Calculated properties

| Compound | Space group | Case | Theory | Remark | Result |
|---|---|---|---|---|---|
| CuPd7Ag10 | P-1 | close pair | r2SCAN | - | density of states within about 0.4 eV of the Fermi level 0.326 states/eV per atom; interaction energy of the pair (negative for attraction) 0.069 eV |
| UNi2 | P63/mmc | La substituting for U, 1 in 12 | MACE-MPA-0 (machine-learned potential) | - | substitution energy 0.19 eV |
| Mg2PdAl | P6_3/mmc, #194 | - | vdW-DF-C09 | doubtful: it includes the strain energy of another functional's geometry | formation energy -0.47 eV per atom |
| (100)-oriented BiSO surface | I4/mmm, #139 | 3.9 Å film | SOGGA | doubtful: it includes the strain energy of another functional's geometry | surface energy 0.43 J/m² |
| Mn4SnO8 | C2/m, #12 | neutral vacant O site (site 1 of 3), 26-atom cell, from the pure elements | r2SCAN | not the ground state | formation energy 3.80 eV |
| (010)-oriented AgCdGaTe3 surface | Cm, #8 | 6.7 Å film | HSE06 | - | mean distance to the nearest neighbour 2.647 Å; distance between the film's outermost nuclei 5.048 Å; shortest distance between two atoms 2.534 Å |
| IrWO5 | Amm2, #38 | N substituting for O (next to 2 Ir and 1 W), 1 in 20 | r2SCAN | - | density of states within about 0.4 eV of the Fermi level 0.254 states/eV per atom |
| Y5PdTe4 | I4/m | (100) surface, 9.5 Å film | r2SCAN | - | surface energy 0.87 J/m² |
| Hf4SnSe9Te | Cm, #8 | neutral vacant Se site (site 9 of 9), 30-atom cell, from the pure elements | rVV10 | - | formation energy 2.58 eV |
| (001)-oriented Pd4Ag5 surface | I4/mmm, #139 | 7.9 Å film | r2SCAN+D3(BJ) | doubtful: the k-mesh, or the interpolation on it, may be too coarse | work function 4.65 eV |
| SrCaNI | P-6m2, #187 | neutral vacant I site (next to 6 Sr), 32-atom cell | vdW-DF-cx | doubtful: a missing or small moment may come from starting with too little spin, or none | calculated widest gap near the Fermi level 1.377 eV; calculated gap between filled and empty levels 0.000 eV |
| Sc6InN7 | R-3, #148 | neutral O in an interstitial position, 28-atom cell, from the pure elements | r2SCAN | - | formation energy 0.98 eV |
| Hf3ZrC2 | R-3m, #166 | - | HSE06 | - | density of states within about 0.4 eV of the Fermi level 0.445 states/eV per atom |
| YWN3 | C2/c | - | HSEsol | - | calculated band gap 3.30 eV |
| (100)-oriented La2NiAl4Ge2 surface | I4/mmm, #139 | 8.5 Å film | PBEsol | - | surface energy 1.21 J/m² |
| SrPdP | P-6m2, #187 | neutral vacant Sr site, 24-atom cell, from the pure elements | SCAN+rVV10 | doubtful: it includes the strain energy of another functional's geometry | formation energy 4.53 eV |
| L12-ordered CrPt3 | - | Cu substituting for Cr, 1 in 8 | PBEsol | doubtful | net spin moment of the cell 17.23 μB |
| CaNiGa4 | Pmma, #51 | neutral Ca self-interstitial, 24-atom cell | HSE06 | - | density of states within about 0.4 eV of the Fermi level 0.272 states/eV per atom |
| Sn3AsTe2 | - | (110)-oriented slab, about 12 Å thick (on the ordered crystal's own axes), with Hf for the outermost Sn | HSE12s | - | calculated smallest direct gap 0.160 eV |
| TiVN | P4/nmm, #129 | - | BEEF-vdW | - | density of states within about 0.2 eV of the Fermi level 0.497 states/eV per atom |
| GeSi13C2 | Cm, #8 | neutral antisite C on the Si sublattice (site 6 of 10), 32-atom cell | r2SCAN | - | density of states within about 0.4 eV of the Fermi level 0.085 states/eV per atom |
| PtAuB2 | F222 | - | LAK | doubtful | extinction coefficient at 589 nm 1.969 |
| MnRu2Sb | Fm-3m | Fe substituting for Mn, 1 in 8 | LDA | - | substitution energy 0.31 eV |
| InSiTe3 | - | two-dimensional structure | r2SCAN | - | electron affinity 4.39 eV |
| BaSr2CaSb2O | I4mm | (100) surface, 12.3 Å film | r2SCAN | - | surface energy 0.74 J/m² |
| Mg3Cd3Se4Te2 | P1, #1 | neutral vacant Te site (next to 2 Cd and 2 Mg), 24-atom cell, from the pure elements | vdW-DF2 | doubtful: it includes the strain energy of another functional's geometry | formation energy 1.85 eV |
| SnGe2 | Pmm2 | - | optB88-vdW | - | density of states within about 0.4 eV of the Fermi level 0.082 states/eV per atom |
| VSe2H | R3m, #160 | two-dimensional structure, 3 layers | vdW-DF3-opt1 | - | cleavage energy 0.34 J/m² |
| (010)-oriented Ti4Fe2As3 surface | Amm2, #38 | 5.5 Å film | r2SCAN+rVV10 | doubtful: it includes the strain energy of another functional's geometry | surface energy 2.04 J/m² |
| TiTaWRu | P4mm, #99 | - | vdW-DF3-opt2 | - | density of states within about 0.4 eV of the Fermi level 0.589 states/eV per atom |
| HfPtPdCu | I-4m2 | (100) surface, 5.9 Å film | r2SCAN | - | work function 4.38 eV |
| (100)-oriented Ti3CuGa3 surface | C2/m, #12 | 9.8 Å film | r2SCAN | - | work function 3.89 eV |